With LDA (VWN), we obtain for aluminum substituting for arsenic in Ti2CAs [No. 194] (25% Al substitution) an average DOS within approximately ±0.4 eV of the Fermi level of 0.528 states/eV per atom.

Calculations on lead substituting for aluminum (site 2 of 3) in Al3InB2As6 [No. 1] (1 out of 6) with vdW-DF3-opt1 (remark: doubtful: it includes the strain energy of another functional's geometry) yield a substitution energy of 2.19 eV.

Calculations on the (0001) surface of SnBr2 [P63/m] (8.8 Å film) with r²SCAN yield an electron affinity (EA) of 3.28 eV.

With PBEsol, we obtain for Zr5Sn3Si [P63/mcm] an average DOS within approximately ±0.4 eV of the Fermi level of 0.588 states/eV per atom.

Calculations on a neutral phosphorus vacancy in InKP [No. 12] (36-atom cell, chemical potentials of the pure elements) with AM05 (remark: doubtful: it includes the strain energy of another functional's geometry) yield a formation enthalpy of 1.85 eV.

Calculations on InLaCa2SeS3 [No. 6] with MACE-MPA-0+D3(BJ) (machine-learned potential) yield an average volume per atom of 25.1 Å3/atom.

With BEEF-vdW, we obtain for neutral oxygen in an interstitial position in Ga2In4PdLa [No. 123] (32-atom cell, chemical potentials of the pure elements) (remark: doubtful: it includes the strain energy of another functional's geometry) a formation enthalpy of -2.39 eV.

With rMS-RPBEl, we obtain for a 2D sheet of Mg2SeI2 [No. 166] (1 ML) an orientationally averaged effective hole mass (harmonic average) of 0.490 m_0.